{"compound": "cubic GdPd₃", "space_group": "Pm3̄m, #221", "method": "DFT-r2SCAN", "nearest-neighbour bond length d(Gd–Pd) [Å]": 2.91}
{"compound": "triclinic C₃H₅N₃O₄S", "space_group": "P1̄, #2", "method": "r²SCAN+rVV10", "nearest-neighbour bond length d(H–N) [Å]": 1.01, "nearest-neighbour bond length d(C–H) [Å]": 1.09, "nearest-neighbour bond length d(C–O) [Å]": 1.21, "nearest-neighbour bond length d(C–N) [Å]": 1.31, "nearest-neighbour bond length d(O–N) [Å]": 1.42, "nearest-neighbour bond length d(O–S) [Å]": 1.43}
{"compound": "Au2InBi", "space_group": "R-3m", "method": "DFT-r2SCAN", "nearest-neighbour bond length d(Au–In) [Å]": 2.82, "nearest-neighbour bond length d(Au–Bi) [Å]": 2.96}
{"compound": "BaSn2", "space_group": "Fd-3m", "method": "DFT-r2SCAN", "shortest Sn–Sn distance [Å]": 3.24, "nearest-neighbour bond length d(Ba–Sn) [Å]": 3.80}